{"compound": "MgLa2Zn4In3", "space_group": "C222, No. 21", "system": "cadmium at the indium position (4-fold site), 1-in-9 replacement", "method": "MS0", "remark": "doubtful: it includes the strain energy of another functional's geometry", "energy of substitution [eV]": 0.46}
{"compound": "LaFBrI", "space_group": "R3m", "system": "Cl substituting for I, 1 in 7", "method": "optB88-vdW", "calculated width of the largest electronic gap close to E_F [eV]": 2.869, "calculated gap between the highest occupied and lowest unoccupied levels [eV]": 2.869}
{"compound": "Pt5Zn4Ga", "space_group": "P4/mmm, No. 123", "system": "(110) facet, d_slab = 8.0 Å", "method": "r2SCAN+SOC", "remark": "doubtful: it includes the strain energy of another functional's geometry", "surface energy per unit area [J m-2]": 1.64}
{"compound": "Mn2CoAl", "space_group": "F-43m", "system": "Zn substituting for Mn (next to 4 Co and 4 Mn), 1 in 16", "method": "HSE06", "remark": "doubtful: the moment doesn't fit the electron count, so bands are partly filled on this k-mesh", "calculated gap between the highest occupied and lowest unoccupied levels [eV]": 0.000, "total magnetization of the cell [μ_B]": 64, "largest local magnetic moment (spin contribution) [μ_B]": 3.798}